{"compound": "rhombohedral La2Ir5B2", "space_group": "R-3m", "method": "r2SCAN meta-GGA", "reflectance (450 nm) [%]": 51, "reflectance (550 nm) [%]": 53, "reflectance (633 nm) [%]": 53, "reflectance (650 nm) [%]": 52}
{"compound": "orthorhombic Nb2NiB2", "space_group": "Cmmm", "method": "r2SCAN meta-GGA", "field gradient Vzz (Nb) [×10²¹ V/m²]": -2.74, "field gradient's asymmetry (Nb)": 0.16, "quadrupole coupling size (Nb) [MHz]": 21.2, "highest NQR line (Nb) [MHz]": 3.53, "field gradient Vzz (Ni) [×10²¹ V/m²]": -3.54, "field gradient's asymmetry (Ni)": 0.40}
{"compound": "cubic In7Te", "space_group": "Fm-3m", "method": "r2SCAN meta-GGA", "electrons per atom (filled shells, In 5s)": 1.4, "band centre from the Fermi level (filled shells, In 5s) [eV]": -4.36, "electrons per atom (filled shells, In 5p)": 1.6, "band centre from the Fermi level (filled shells, In 5p) [eV]": -3.71, "electrons per atom (filled shells, Te 5s)": 1.8, "band centre from the Fermi level (filled shells, Te 5s) [eV]": -11.28}
{"compound": "orthorhombic LaAu10Zn2", "space_group": "Fmmm", "method": "r2SCAN meta-GGA", "plasma frequency [eV]": 4.19, "rms Fermi velocity [×10⁵ m/s]": 6.48, "resistivity times mean free path [×10⁻¹⁶ Ω m²]": 19.4, "lowest plasma frequency [eV]": 3.85, "highest plasma frequency [eV]": 4.47, "resistivity times mean free path along best axis [×10⁻¹⁶ Ω m²]": 17.8}
{"compound": "orthorhombic Sr3Pd2O5", "space_group": "Immm", "method": "r2SCAN meta-GGA", "interband ε2 (0.5 eV)": 0.14, "interband ε2 (0.75 eV)": 0.22, "interband ε2 (1 eV)": 0.14, "interband ε2 (1.25 eV)": 0.12, "interband ε2 (1.5 eV)": 0.46, "interband ε2 (2 eV)": 2.6}
{"compound": "tetragonal U6Ni", "space_group": "I4/mcm", "method": "r2SCAN meta-GGA", "nearest neighbours (Ni–Ni) [Å]": 2.53, "nearest neighbours (U–U) [Å]": 2.53}
{"compound": "orthorhombic Cs2AmBr5", "space_group": "Pnma", "method": "r2SCAN+rVV10", "band centre from the valence band top (filled shells, Br 4p) [eV]": -2.08}
{"compound": "Ba5InSe6", "space_group": "C2/m", "method": "r2SCAN+rVV10", "mean Bader basin volume (Ba) [Å³]": 28.2, "mean Bader basin volume (In) [Å³]": 25.4, "mean Bader basin volume (Se) [Å³]": 41.2}